Computed values

compound; symmetry; case; functional; median mean free path of heat carriers [nm]; median phonon group velocity (heat-carrying modes) [km s⁻¹]; median phonon lifetime (heat-carrying modes) [ps]
Cu3VSeS3; R3m; 300 K; r2SCAN; 120; 2.2; 48
Gd5Y3O12; I212121; 300 K; r2SCAN; 140; 2.9; 42
SrScAsH2; Cmcm; 600 K; r2SCAN; 13; 2.7; 5.4
LuMoO4; C2/c; 300 K; r2SCAN+U; 36; 2.9; 10
M'-thulium tantalate; -; 600 K; r2SCAN; 8.3; 2.7; 3.2
Er2SiO4S; Cmce; 600 K; r2SCAN; 15; 2.7; 4.9
SrMnGe; P4/nmm; at 300 K; r2SCAN+rVV10; 24; 2.2; 11
La3TaO7; P-1; at 300 K; r2SCAN; 28; 2.7; 10
Yb2O2(CN2); P-3m1; 600 K; r2SCAN; 11; 2.5; 4.1
FeSeS; Pmn21; at 600 K; r2SCAN; 25; 3.6; 6.6
Y3Cu3Sb4; I-43d; 300 K; r2SCAN; 26; 2.4; 9.6
Mg2Al2Se4S; P-3m1; 300 K; r2SCAN+rVV10; 23; 2.4; 9.4